First-principles data

[SevenNet-0 (machine-learned potential)] orthorhombic MgZn2CdO4 in Pmmm: Hill shear modulus = 57.14 GPa, Young's modulus (Voigt–Reuss–Hill average) = 153.7 GPa, maximum phonon frequency at Γ (simulation cell) = 509.6 1/cm, Poisson's ratio νH in the Hill approximation = 0.345, polycrystalline longitudinal sound velocity = 6.208 km s⁻¹, polycrystalline shear wave velocity = 3.019 km s⁻¹